Calculated properties

When the reaction O-H* + HfCp2Cl2 → O-Hf(C5H5)2Cl* + HCl (HfCp2Cl2 = dichlorobis(cyclopentadienyl)hafnium) at a full inhibitor layer of (dimethylamino)trimethylsilane (bound by SiMe3(NMe2) + H* → SiC3H9* + C2H7N; 2.8 per nm²) on amorphous SiO2 with 4.1 OH/nm² (surface cell area 1.45 nm², p = 10 Pa) is calculated with transition-state theory on ωB97M-V//r2SCAN+rVV10 (remark: not checked against measurements; a higher saddle may lie on the way; one patch of a glass that a learned potential made; the slab has a lower form; with estimated vibrations), the log10 of the net rate per site in s⁻¹, ignoring competing reactions (150 °C) is -29.8, the log10 of the net rate per site in s⁻¹, ignoring competing reactions (250 °C) is -24.7 and the log10 of the net rate per site in s⁻¹, ignoring competing reactions (350 °C) is -21.3.

We ran transition-state theory on optB88-vdW//r2SCAN+rVV10 on the reaction Hf(NMe2)4 → C8H23HfN4* + H* (by C-H scission; Hf(NMe2)4 = tetrakis(dimethylamido)hafnium) at a full inhibitor layer of 1,3-diisopropylimidazol-2-ylidene (bound by IiPr → C9H15N2* + ½ H2; 1.3 per nm²), less one molecule per cell, on clean W(110) (surface cell area 1.48 nm², p = 10 Pa) (remark: not checked against measurements; an unconfirmed saddle; its electronic state is in doubt; with estimated vibrations) and found that its log10 of the net rate per site in s⁻¹, ignoring competing reactions (150 °C) is 4.1, its log10 of the net rate per site in s⁻¹, ignoring competing reactions (250 °C) is 4.1 and its log10 of the net rate per site in s⁻¹, ignoring competing reactions (350 °C) is 4.0.

We ran transition-state theory on HSE06-D3(BJ)//r2SCAN+rVV10 on the reaction O-H* + MoOCl4 → O-MoOCl3* + HCl at a full inhibitor layer of bis(dimethylamino)dimethylsilane (bound by SiMe2(NMe2)2 + H* → SiC4H12N* + C2H7N; 1.8 per nm²) on amorphous Al2O3 with 7.2 OH/nm² (surface cell area 1.11 nm², p = 10 Pa) (remark: not checked against measurements; from a constrained structure, not a true saddle; its electronic state is in doubt; one patch of a glass that a learned potential made; the products lie above the transition state; the slab has a lower form; with estimated vibrations) and found that its log10 of the net rate per site in s⁻¹, ignoring competing reactions (250 °C) is 4.2, its log10 of the net rate per site in s⁻¹, ignoring competing reactions (400 °C) is 4.1 and its log10 of the net rate per site in s⁻¹, ignoring competing reactions (550 °C) is 4.0.

We ran transition-state theory on HSE06-D3(BJ)//r2SCAN+rVV10 on the reaction N-H* + HfCl4 → N-HfCl3* + HCl at a full inhibitor layer of butanoic acid (bound by nPrCOOH + NH2* → C4H7O2* + NH3; 4.3 per nm²), less one molecule per cell, on a-Si3N4 with 4.3 NH2/nm² and 4.3 NH/nm² (surface cell area 1.16 nm², p = 10 Pa) (remark: not checked against measurements; its edge-sharing tetrahedra may be unusually reactive; one patch of a glass that a learned potential made; the slab has a lower form; with estimated vibrations) and found that its log10 of the net rate per site in s⁻¹, ignoring competing reactions (150 °C) is -7.2, its log10 of the net rate per site in s⁻¹, ignoring competing reactions (250 °C) is -3.3 and its log10 of the net rate per site in s⁻¹, ignoring competing reactions (350 °C) is -1.3.

When the reaction HfCp(NMe2)3 → C11H22HfN3* + H* (by C-H scission; HfCp(NMe2)3 = (cyclopentadienyl)tris(dimethylamido)hafnium) at a full inhibitor layer of acetylacetone (enol) (bound by Hacac → C5H7O2* + ½ H2; 2.5 per nm²) on clean Ru(0001) (surface cell area 1.57 nm², p = 10 Pa) is calculated with transition-state theory on optB88-vdW//r2SCAN+rVV10 (remark: not checked against measurements; assumes that the H is carried off; the inhibitors move aside, over an unknown barrier; with estimated vibrations), the log10 of the net rate per site in s⁻¹, ignoring competing reactions (150 °C) is -7.4, the log10 of the net rate per site in s⁻¹, ignoring competing reactions (250 °C) is -7.3 and the log10 of the net rate per site in s⁻¹, ignoring competing reactions (350 °C) is -7.2.

We ran transition-state theory on r2SCAN+rVV10 on the reaction [C5H14NSi]* + Mo(MeCp)(CO)2(NO) → MeCp* + [C5H14NSi]Mo(CO)2(NO)* (Mo(MeCp)(CO)2(NO) = dicarbonyl(methylcyclopentadienyl)(nitrosyl)molybdenum) at a full inhibitor layer of (dimethylamino)trimethylsilane (bound by SiMe3(NMe2) → SiC5H14N* + ½ H2; 2.0 per nm²) on clean Mo(110) (surface cell area 1.54 nm², p = 10 Pa) (remark: not checked against measurements; from a constrained structure, not a true saddle; the product can fall back, so it assumes a further step that takes 1 s; with estimated vibrations) and found that its log10 of the net rate per site in s⁻¹, ignoring competing reactions (150 °C) is -28.6, its log10 of the net rate per site in s⁻¹, ignoring competing reactions (250 °C) is -26.6 and its log10 of the net rate per site in s⁻¹, ignoring competing reactions (350 °C) is -25.1.

When the reaction Hf(NEtMe)4 → C12H31HfN4* + H* (by C-H scission; Hf(NEtMe)4 = tetrakis(ethylmethylamido)hafnium) at a full inhibitor layer of acetic acid (bound by AcOH → C2H3O2* + ½ H2; 6.7 per nm²), less one molecule per cell, on clean Cu(111) (surface cell area 1.48 nm², p = 10 Pa) is calculated with transition-state theory on rev-vdW-DF2//r2SCAN+rVV10 (remark: not checked against measurements; a product has no bond to the surface, and might desorb; an unconfirmed saddle; assumes that the H is carried off; the inhibitors move aside, over an unknown barrier; with estimated vibrations), the log10 of the net rate per site in s⁻¹, ignoring competing reactions (150 °C) is -14.6, the log10 of the net rate per site in s⁻¹, ignoring competing reactions (250 °C) is -12.6 and the log10 of the net rate per site in s⁻¹, ignoring competing reactions (350 °C) is -11.2.

When the reaction [C4H10N]* + Hf(NMe2)4 → NMe2* + [C4H10N]Hf(NMe2)3 (Hf(NMe2)4 = tetrakis(dimethylamido)hafnium) at a full inhibitor layer of butylamine (bound by BuNH2 + OH* → C4H10N* + H2O; 4.2 per nm²), less one molecule per cell, on amorphous HfO2 with 6.7 OH/nm² (surface cell area 1.19 nm², p = 10 Pa) is calculated with transition-state theory on HSE06-D3(BJ)//r2SCAN+rVV10 (remark: not checked against measurements; from a constrained structure, not a true saddle; in the adsorbed product the ligand only bridges to the surface; one patch of a glass that a learned potential made; the constraint may raise the top; the products lie above the transition state; with estimated vibrations), the log10 of the net rate per site in s⁻¹, ignoring competing reactions (150 °C) is -11.2, the log10 of the net rate per site in s⁻¹, ignoring competing reactions (250 °C) is -10.6 and the log10 of the net rate per site in s⁻¹, ignoring competing reactions (350 °C) is -10.1.

We ran transition-state theory on optB88-vdW//r2SCAN+rVV10 on the reaction O-H* + RuCpEt(CO)2 → O-RuEt(CO)2* + CpH (RuCpEt(CO)2 = dicarbonyl(cyclopentadienyl)(ethyl)ruthenium) on O-terminated TiN(111) with 1 ML O on the sites of the next N layer and H on 1/3 of the O atoms (surface cell area 0.93 nm², p = 10 Pa) (remark: r2SCAN+rVV10 missed its lab check on sticking probabilities; from a constrained structure, not a true saddle; with estimated vibrations) and found that its log10 of the net rate per site in s⁻¹, ignoring competing reactions (150 °C) is -8.9, its log10 of the net rate per site in s⁻¹, ignoring competing reactions (250 °C) is -7.7, its log10 of the net rate per site in s⁻¹, ignoring competing reactions (350 °C) is -6.9 and its log10 of the net rate per site in s⁻¹, ignoring competing reactions (450 °C) is -6.2.